amorphous SiO2 with 4.1 OH per nm², RuO4 adsorbed on a full inhibitor layer of CF3COOH (bound by CF3COOH + OH* → C2O2F3* + H2O; 3.4 per nm²), less one molecule per cell,, 1.45 nm² cell by ωB97M-V//r2SCAN+rVV10 (remark: not checked against measurements; one patch of a glass that a learned potential made; the slab has a lower form) -> molecular adsorption energy (negative if bound) -0.48 eV